DFT results

the second intermediate in the aqueous cleavage of the Si-O bond of Si(NH2)3-OSiH3 (a cluster model of silicon oxynitride) by H2F3⁻, 3 further explicit waters, etchant at 1 mol/L, associative path; at this point: adduct by ωB97M-V/SMD//B3LYP-D4 -> Wiberg bond index of the Si–O bond to the leaving group 0.70, IAO partial charge of the central Si 1.84 e, leaving-oxygen IAO charge -1.02 e, Wiberg bond index (WBI) for the new Si-F bond 0.50
first intermediate in the aqueous cleavage of the Si-O bond of Si(CH3)F2-OSiH3 (a cluster model of a low-k organosilicate) by HF, 3 further explicit waters, etchant at 1 mol/L, associative path; at this point: adduct by ωB97M-V/SMD//B3LYP-D4 -> Wiberg bond index of the Si–O bond to the leaving group 0.66, IAO partial charge of the central Si 1.90 e, leaving-oxygen IAO charge -1.00 e
the second transition state in the aqueous cleavage of the Si-O bond of Si(OH)3-OSi(NH2)3 (a cluster model of silicon oxynitride) by water (helped by H3PO4), 3 further explicit waters, etchant at 1 mol/L, associative path; at this point: 2 H transfers by ωB97M-V/SMD//B3LYP-D4 -> Wiberg bond index of the Si–O bond to the leaving group 0.37, IAO partial charge of the central Si 1.88 e, leaving-oxygen IAO charge -0.89 e
second intermediate in the aqueous cleavage of the Si-O bond of SiF3-OSn(OH)3 (a cluster model of a silicate of Sn) by HF, 3 further explicit waters, etchant at 1 mol/L, associative path; at this point: adduct by ωB97M-V/SMD//B3LYP-D4 -> Wiberg bond index of the Si–O bond to the leaving group 0.61, IAO partial charge of the central Si 2.07 e, leaving-oxygen IAO charge -0.84 e
the second transition state in the aqueous cleavage of the Si-O bond of Si(OH)3-OSi(OSiH3)3 (a cluster model of SiO2) by acid hydrolysis with H3O⁺, 3 further explicit waters, etchant at 1 mol/L, associative path; at this point: Si-O breaks and H transfer by ωB97M-V/SMD//B3LYP-D4 -> Wiberg bond index of the Si–O bond to the leaving group 0.27, IAO partial charge of the central Si 1.90 e, leaving-oxygen IAO charge -0.85 e
the intermediate in the aqueous cleavage of the Si-O bond of Si(OH)2F-OSiH3 (a cluster model of SiO2) by F⁻, no further explicit waters, etchant at 1 mol/L, associative path; at this point: adduct by ωB97M-V/SMD//B3LYP-D4 -> Wiberg bond index of the Si–O bond to the leaving group 0.65, IAO partial charge of the central Si 1.95 e, leaving-oxygen IAO charge -1.03 e
first transition state in the aqueous cleavage of the Si-O bond of Si(NH2)3-OSiH3 (a cluster model of silicon oxynitride) by HO2⁻ (keeping its O-O bond), 3 further explicit waters, etchant at 1 mol/L, associative path; at this point: Si-O forms and H transfer by ωB97M-V/SMD//B3LYP-D4 -> Wiberg bond index of the Si–O bond to the leaving group 0.64, IAO partial charge of the central Si 1.75 e, leaving-oxygen IAO charge -1.02 e, forming-bond Si–O Wiberg index 0.20
the first transition state in the aqueous cleavage of the Si-O bond of Si(CH2OH)(OH)2-OSiH3 (a cluster model of a low-k film or a silane's monolayer) by H3PO4, 3 further explicit waters, etchant at 1 mol/L, associative path; at this point: Si-O forms by ωB97M-V/SMD//B3LYP-D4 -> Wiberg bond index of the Si–O bond to the leaving group 0.61, IAO partial charge of the central Si 1.76 e, leaving-oxygen IAO charge -1.03 e, forming-bond Si–O Wiberg index 0.30
first intermediate in the aqueous cleavage of the Si-O bond of Si(OSi(OH)3)F2-OSi(OH)3 (a cluster model of SiO2) by HF2⁻, 3 further explicit waters, etchant at 1 mol/L, associative path; at this point: adduct by ωB97M-V/SMD//B3LYP-D4 -> Wiberg bond index of the Si–O bond to the leaving group 0.66, IAO partial charge of the central Si 2.01 e, leaving-oxygen IAO charge -1.02 e
first transition state in the aqueous cleavage of the Si-O bond of Si(CF3)(OH)2-OSiH3 (a cluster model of a low-k film or a silane's monolayer) by OH⁻, 3 further explicit waters, etchant at 1 mol/L, associative path; at this point: Si-O forms and 2 H transfers by ωB97M-V/SMD//B3LYP-D4 -> Wiberg bond index of the Si–O bond to the leaving group 0.68, IAO partial charge of the central Si 1.74 e, leaving-oxygen IAO charge -1.02 e, forming-bond Si–O Wiberg index 0.24
transition state 2 of the Si(OH)3-OSi(OH)2F + HF2⁻ reaction in aqueous solution (Si–O scission, cluster model of SiO2), 3 further explicit waters, etchant at 1 mol/L, associative path; at this point: Si-O breaks and H transfer by ωB97M-V/SMD//B3LYP-D4 -> Wiberg bond index of the Si–O bond to the leaving group 0.36, IAO partial charge of the central Si 1.92 e, leaving-oxygen IAO charge -0.93 e
the third transition state in the aqueous cleavage of the Si-O bond of Si(OH)3-OB(OH)3⁻ (a cluster model of borosilicate glass) by HF with HCl, 3 further explicit waters, etchant at 1 mol/L, its parts already together, associative path; at this point: H transfer by ωB97M-V/SMD//B3LYP-D4 -> Wiberg bond index of the Si–O bond to the leaving group 0.61, IAO partial charge of the central Si 1.93 e, leaving-oxygen IAO charge -0.81 e
fourth intermediate in the aqueous cleavage of the Si-O bond of Si(OH)3-OSi(CH3)3 (a cluster model of a silylated oxide or low-k film) by H3PO4, 3 further explicit waters, etchant at 1 mol/L, associative path; at this point: adduct by ωB97M-V/SMD//B3LYP-D4 -> Wiberg bond index of the Si–O bond to the leaving group 0.36, IAO partial charge of the central Si 1.89 e, leaving-oxygen IAO charge -0.82 e
the second transition state in the aqueous cleavage of the Si-O bond of Si(CH3)(OH)2-OSiH3 (a cluster model of a low-k organosilicate) by H3PO4, 2 further explicit waters, etchant at 1 mol/L, associative path; at this point: Si-O breaks and 3 H transfers by ωB97M-V/SMD//B3LYP-D4 -> Wiberg bond index of the Si–O bond to the leaving group 0.40, IAO partial charge of the central Si 1.78 e, leaving-oxygen IAO charge -0.89 e
intermediate in the aqueous cleavage of the Si-O bond of Si(OSiH3)2F-OSiH3 (a cluster model of SiO2) by water (helped by acetic acid), 3 further explicit waters, etchant at 1 mol/L, associative path; at this point: adduct by ωB97M-V/SMD//B3LYP-D4 -> Wiberg bond index of the Si–O bond to the leaving group 0.68, IAO partial charge of the central Si 1.91 e, leaving-oxygen IAO charge -1.00 e
the second intermediate in the aqueous cleavage of the Si-O bond of SiF3-OAl(OH)3⁻ (a cluster model of a silicate of Al) by HF with H3O⁺, 3 further explicit waters, etchant at 1 mol/L, its parts already together, associative path; at this point: adduct by ωB97M-V/SMD//B3LYP-D4 -> Wiberg bond index of the Si–O bond to the leaving group 0.60, IAO partial charge of the central Si 2.07 e, leaving-oxygen IAO charge -0.89 e
intermediate in the aqueous cleavage of the Si-O bond of Si(OH)3-OSO2OH (a cluster model of SiO2 in sulfuric acid) by H2PO4⁻, 3 further explicit waters, etchant at 1 mol/L, associative path; at this point: adduct by ωB97M-V/SMD//B3LYP-D4 -> Wiberg bond index of the Si–O bond to the leaving group 0.50, IAO partial charge of the central Si 1.87 e, leaving-oxygen IAO charge -0.96 e
second transition state in the aqueous cleavage of the Si-O bond of Si-OH at a corner of the cage Si4O6, whose other corners bear H (a cluster model of SiO2) by water, 3 further explicit waters, in pure water, associative path; at this point: H transfer by ωB97M-V/SMD//B3LYP-D4 -> Wiberg bond index of the Si–O bond to the leaving group 0.72, IAO partial charge of the central Si 1.86 e, leaving-oxygen IAO charge -0.86 e
TS3 structure on the Si–O cleavage pathway of Si(OH)2F-OSi(OH)3 (a molecular model of SiO2) reacting with H3PO4 in water, no further explicit waters, etchant at 1 mol/L, associative path; at this point: Si-O breaks by ωB97M-V/SMD//B3LYP-D4 -> Wiberg bond index of the Si–O bond to the leaving group 0.20, IAO partial charge of the central Si 1.98 e, leaving-oxygen IAO charge -0.86 e
second intermediate in the aqueous cleavage of the Si-O bond of Si(OH)3-OGe(OH)3 (a cluster model of SiGe's oxide) by H3PO4 with H3O⁺, 3 further explicit waters, etchant at 1 mol/L, its parts already together, associative path; at this point: adduct by ωB97M-V/SMD//B3LYP-D4 -> Wiberg bond index of the Si–O bond to the leaving group 0.34, IAO partial charge of the central Si 1.90 e, leaving-oxygen IAO charge -0.81 e
first transition state in the aqueous cleavage of the Si-O bond of Si(OH)3-OHf(OH)3 (a cluster model of a silicate of Hf) by water (helped by H3PO4), 3 further explicit waters, etchant at 1 mol/L, associative path; at this point: Si-O forms and 2 H transfers by ωB97M-V/SMD//B3LYP-D4 -> Wiberg bond index of the Si–O bond to the leaving group 0.66, IAO partial charge of the central Si 1.86 e, leaving-oxygen IAO charge -0.92 e, forming-bond Si–O Wiberg index 0.51
TS1 for H2PO4⁻ cleavage of the Si-O bond in Si(CH3)(OH)2-OSi(OH)3, a cluster model of low-k organosilicate glass, in water, 3 further explicit waters, etchant at 1 mol/L, associative path; at this point: Si-O forms by ωB97M-V/SMD//B3LYP-D4 -> Wiberg bond index of the Si–O bond to the leaving group 0.69, IAO partial charge of the central Si 1.80 e, leaving-oxygen IAO charge -1.02 e, forming-bond Si–O Wiberg index 0.25
intermediate in the aqueous cleavage of the Si-O bond of Si(CH3)(OH)2-OSiH3 (a cluster model of a low-k organosilicate) by F⁻, 6 further explicit waters, etchant at 1 mol/L, associative path; at this point: adduct by ωB97M-V/SMD//B3LYP-D4 -> Wiberg bond index of the Si–O bond to the leaving group 0.50, IAO partial charge of the central Si 1.80 e, leaving-oxygen IAO charge -1.03 e, Wiberg bond index (WBI) for the new Si-F bond 0.43
TS1 for Si–O bond cleavage in Si(OSiH3)(OH)2-OSiH3 (SiO2 cluster model) by aqueous OH⁻, 4 further explicit waters, etchant at 1 mol/L, associative path; at this point: Si-O forms and H transfer by ωB97M-V/SMD//B3LYP-D4 -> Wiberg bond index of the Si–O bond to the leaving group 0.70, IAO partial charge of the central Si 1.88 e, leaving-oxygen IAO charge -1.01 e, forming-bond Si–O Wiberg index 0.21